Calculated properties

1. TlMnTe2 (#166): r2SCAN meta-GGA atomic volume 29.1 A^3/atom